DFT results

According to EAM (force field), hexagonal NiMg$_2$ (-3% [0001] uniaxial strain, lateral dimensions fixed) (remark: doubtful: it relaxed to a cell whose proportions differ from the given one's by over 8%) has a strain energy E$_s$ of 4.776 meV per atom and a stress along the uniaxial loading direction (positive for tension) of -2.790 GPa.

At the PET-OMat-S (machine-learned potential) level, FeMnIn$_2$O$_6$ (P$\bar{6}$m2) ((0001) in-plane biaxial strain of +3%) shows a strain energy E$_s$ of 17.60 meV per atom and an avg. in-plane stress (+ = tension) of 7.219 GPa.

According to LDA, rhombohedral double perovskite TaBiBa$_2$O$_6$ ((0001) in-plane biaxial strain of +2%, no out-of-plane cell relaxation) has a strain energy E$_s$ of 13.02 meV per atom and an avg. in-plane stress (+ = tension) of 6.472 GPa.

At the GFN1-xTB (tight binding) level, SnSi$_2$Ge$_3$ (Imm2) ((001) in-plane biaxial strain of +1.2%) shows a strain energy E$_s$ of 2.172 meV per atom and an avg. in-plane stress (+ = tension) of 1.175 GPa.

At the PBE level, HfSiO$_4$ (Ima2) (uniaxially strained by +0.5% along [100]) shows a strain energy E$_s$ of 0.117 meV per atom and a stress along the uniaxial loading direction (positive for tension) of 0.375 GPa.

At the PBE level, Au$_3$RbSe$_2$ (P$\bar{3}$m1) (uniaxially strained by -0.75% along [0001]) shows a strain energy E$_s$ of 0.044 meV per atom and a stress along the uniaxial loading direction (positive for tension) of -0.043 GPa.

At the GFN1-xTB (tight binding) level, GeSi$_7$ (Pm) (+1.5% [010]/[100] shear strain) shows a strain energy E$_s$ of 0.526 meV per atom and a shear stress of 0.499 GPa.

At the PET-MAD-S 1.6 (machine-learned potential) level, RuAs$_4$ (P2$_1$/c) ((100) in-plane biaxial strain of -1%) shows a strain energy E$_s$ of 2.462 meV per atom and an avg. in-plane stress (+ = tension) of -2.121 GPa.

According to rev-vdW-DF2, PHF$_2$ (P2$_1$2$_1$2$_1$) ((001) in-plane biaxial strain of +2%) has a strain energy E$_s$ of 0.670 meV per atom and an avg. in-plane stress (+ = tension) of 0.417 GPa.

At the MACE-MPA-0 (machine-learned potential) level, TaTiSi$_4$ (C2/m) ((001) in-plane biaxial strain of +1%) shows a strain energy E$_s$ of 2.308 meV per atom and an avg. in-plane stress (+ = tension) of 2.521 GPa.

At the CHGNet 0.3.0 (machine-learned potential) level, InPt$_4$Gd (F$\bar{4}$3m) ((001) in-plane biaxial strain of -0.75%) shows a strain energy E$_s$ of 0.609 meV per atom and an avg. in-plane stress (+ = tension) of -0.705 GPa.

At the PET-OMAD-S (machine-learned potential) level, SiSn (Cm) (+2% biaxial strain in the (100) plane, other dimensions held) shows a strain energy E$_s$ of 8.606 meV per atom and an avg. in-plane stress (+ = tension) of 2.463 GPa.